Computed values

Q: What does transition-state theory on RPBE//r2SCAN+rVV10 give for the etch step (*Si)SiBr3 + HBr(g) → *SiH + SiBr4(g) (HBr breaking the last Si-Si back bond; once the site has reacted with 2 HBr) on H-terminated Si(111) (one H per surface Si atom) (A_cell = 1.15 nm²) (remark: r2SCAN+rVV10 missed its lab check on barriers; this method's largest rise lies between other states)?
A: The log10 of the rate of crossing the barrier in s⁻¹ (from the gas at 1 Torr, per free site, 25 °C) is -9.6, the log10 of the rate of crossing the barrier in s⁻¹ (from the gas at 1 Torr, per free site, 250 °C) is -4.0 and the log10 of the rate of crossing the barrier in s⁻¹ (from the gas at 1 Torr, per free site, 600 °C) is -0.9.

Task: estimate the r2SCAN+rVV10 result for polar orthorhombic (Pca21) HfO2 with Ba on 6.25% of the cation sites and W on 6.25% of the cation sites (zero external stress, random alloy modelled by one Hf28Ba2W2O64 SQS).
Answer: effective coordination number of Ba 7.0, mean bond length of Ba 2.498 Å, effective coordination number of Hf 6.5, mean bond length of Hf 2.130 Å, effective coordination number of W 6.0 and mean bond length of W 1.959 Å

Q: What does harmonic transition-state theory on rev-vdW-DF2 give for cleavage of SiH2I2* into SiHI2* + H* on a TaSi2(10-12) slab terminated by Si and pre-covered by 7.9 CH3 per nm² (slab cell with a surface area of 1.53 nm²) (remark: this method missed its lab check on clean surfaces' barriers; the layer has a lower arrangement that the search missed; the surface itself rearranges; the saddle is mainly another motion than the bond's breaking)?
A: The log10 of the reaction probability per collision from the gas (300 °C, if the layer doesn't block it) is -6.0.

Q: What does optB88-vdW on rev-vdW-DF2 geometries give for an ordered monolayer of the phosphonic acid C12H27O3P (R-PO(OH)2 → RPO3H* + H*, R = dodecyl, H* on a surface anion) on uncoated GaN(10-10) substrate (remark: not checked against measurements; a small difference, which magnifies errors; at one density or more, protons moved, so the layer isn't quite the equation's product)?
A: The reaction energy per added molecule (on going from 2.43 to 3.04 per nm², negative if favourable) is -6.9 eV and the reaction energy per added molecule (on going from 3.04 to 4.06 per nm², negative if favourable) is -3.4 eV.

Q: What does harmonic transition-state theory on RPBE//rev-vdW-DF2 give for the elementary step *SiBrCl → *SiBr + *Cl over Sc/Si-terminated ScSi(010) (lattice parameters ordered c < a < b) (remark: an adsorbate has partly split; the barrier may be far too high, as the path may not begin at the reactant's lowest pose; the saddle is mainly another motion than the bond's breaking)?
A: The log10 of the backward rate constant in s⁻¹ (300 °C, per site at unit coverages) is -2.6.

Q: What does HISS give for Cr_{Ti} in anatase (TiO2) (total magnetic moment 2 μB for q = +2 and 1 μB for q = +1) (remark: the same atoms are lower as another defect; the spin is unsure; such values missed their lab check)?
A: The relaxation energy (charge +2, from the geometry of charge +1) is 1.47 eV, the Huang Rhys factor (charge +2, from the geometry of charge +1) is 32, the effective phonon energy (charge +2, along the +2/+1 configuration coordinate) is 42 meV, the relaxation energy (charge +1, from the geometry of charge +2) is 1.56 eV, the Huang Rhys factor (charge +1, from the geometry of charge +2) is 30 and the effective phonon energy (charge +1, along the +2/+1 configuration coordinate) is 48 meV.

Task: estimate the r2SCAN on r2SCAN+rVV10 geometries result for a surface Si atom (bonded to Si and 2 Ge, and to C of the adsorbate; 0.4 Å below the adsorbate-free surface's top heavy atom) beside reacted AlMe2Cl (split into CH3AlCl (on Ge and Si) and CH3 (on Si)) on p(2×2) asymmetric-dimer phase of clean Si0.5Ge0.5(100) (θ = 0.82 nm⁻²) (remark: one random arrangement of the alloy; other products may be lower).
Answer: Bader charge of Si (ground state) 0.93 e and Bader charge of Si (with the core hole, counting its charge) -0.20 e

Q: What does LAK on r2SCAN geometries give for a Ga atom (bonded to 4 O; 2.70 Å from the defect) at an O vacancy (charge 0; the missing O was bonded to 1 In and 2 Ga; nearest metals Ga at 1.4 Å, In at 2.0 Å, Ga at 2.7 Å, Ga at 2.9 Å and Ga at 3.3 Å) in a-In-Ga-O (cation ratio In:Ga = 1:5) (remark: such values missed their lab check; a learned potential made the glass)?
A: The quadrupole coupling C_Q of ⁷¹Ga is 19.2 MHz.

Task: estimate the PBEsol ΔSCF on HSE06 geometries result for an O atom (bonded to 1 C at 1.26 Å and 1 Si at 1.74 Å with an angle of 134°; bonded to the added C; 1.2 Å into the amorphous SiO2 from the interface) at interstitial C (charge 0; 1.1 Å into the amorphous SiO2 from the interface) in a stack of SiO2/4H-SiC(1-100) (remark: atoms' shifts narrowly missed their lab check; one small model of the interface).
Answer: core-level O 1s binding-energy shift (relative to the same atom without the defect) 1.48 eV, initial-state part of the O 1s shift (relative to the same atom without the defect) 1.34 eV and final-state (screening) part of the O 1s shift (relative to the same atom without the defect) 0.14 eV

Task: estimate the harmonic transition-state theory on RPBE//rev-vdW-DF2 result for the reaction AlH(CH3)2* → AlH(CH3)* + CH3* on Al/Ni-terminated NiAl(110) precovered with 3.7 (Cp) per nm² (slab cell with a surface area of 1.64 nm²) (remark: the layer rearranges into a higher form than its reference, and a lower one may exist; the barrier may be far too high, as the path may not begin at the reactant's lowest pose).
Answer: log10 of the forward rate constant in s⁻¹ (200 °C) 1.2, log10 of the forward rate constant in s⁻¹ (300 °C) 3.1 and log10 of the forward rate constant in s⁻¹ (400 °C) 4.4

Task: estimate the r2SCAN+rVV10 result for polar orthorhombic (Pca21) ZrO2 with Al on 3.12% of the cation sites and H on 1.56% of the anion sites (zero external stress, random alloy modelled by one Zr31AlO63H SQS).
Answer: mean Born effective charge of Al 3.46 e, mean Born effective charge of Zr 5.35 e, mean Born effective charge of O -2.67 e and mean Born effective charge of H -0.90 e

Q: What does r2SCAN meta-GGA give for an O atom (bonded to 3 In; 2.91 Å from the defect) at an O vacancy with one H 4.4 Å away (charge -1; as H on metal; the missing O was bonded to 2 In and 2 Zn; the metals nearest to the vacant site are In at 1.8 Å, In at 2.0 Å, Zn at 2.2 Å, Zn at 3.2 Å and In at 3.5 Å) in a-In-Zn-O (cation ratio In:Zn = 2:1) (remark: not checked against measurements; a learned potential made the glass; the structure isn't a minimum in HSE06; it may ionize in a larger cell; metals trap two of the electrons, and in HSE06 such forms are almost never as stable as charge +1; without the cell's charged background, about 0.2 eV higher per unit of positive charge; with the core hole its sign may differ)?
A: The initial-state O 1s binding-energy shift (relative to its element's mean in the defect-free film) is -0.25 eV and the initial-state O 1s binding-energy shift (relative to the same atom without the defect) is -0.01 eV.